First-principles data

| crystal | space group | case | theory | remark | result |
|---|---|---|---|---|---|
| B3 aluminum phosphide | - | sodium at the aluminum position (Na_{Al}) | DFT-r2SCAN | this charge state isn't settled | Bader charge on Na for defect charge state q = +1 0.83 e; Bader charge on Na for defect charge state q = 0 0.79 e |
| 1T-hafnium disulfide | - | sodium in an interstitial position (Naᵢ) | r²SCAN+rVV10 | - | Bader charge on Na for defect charge state q = +1 0.84 e |
| ferroelectric lithium tantalate | - | sodium in an interstitial position (Naᵢ) | DFT-r2SCAN | the guest may have taken a host atom's site | Bader charge on Na for defect charge state q = +1 0.87 e |
| ordered Hf₀.₅Zr₀.₅O₂ | #65 | sodium at the zirconium position (Na_{Zr}) | DFT-r2SCAN | - | Bader charge on Na for defect charge state q = -1 0.87 e; Bader charge on Na for defect charge state q = -3 0.87 e |